Computed values

compound & case & method & remark & Gibbs free energy of the reactant complex relative to the separated reactants at 25 °C [kJ mol⁻¹] & G_rel of the 1st TS (forming Si–O bond, 25 °C, zero at separated reactants) [kJ mol⁻¹] & ΔG of the first intermediate (adduct) vs. separated reactants at 25 °C [kJ mol⁻¹] & relative Gibbs energy of TS2 (hydrogen transfer, 25 °C, separated reactants as zero) [kJ mol⁻¹] & Gibbs free energy change from the separated reactants to the second intermediate, an adduct, at 25 °C [kJ mol⁻¹] & ΔG‡ for H transfer via TS3 measured from the separated reactants at 25 °C [kJ mol⁻¹] \\
\hline
Si–O bond scission in Si(OH)F2-OSiH3, a molecular model of SiO2, via acidic hydrolysis with H3O⁺ in water & 6 additional explicit water molecules, 1 M etchant, associative mechanism & ωB97M-V/SMD//B3LYP-D4 & this method missed its lab check; probably too high, as the hydronium must stay beside the bond & 23.0 & 45.2 & 30.6 & 41.7 & 34.8 & 59.9 \\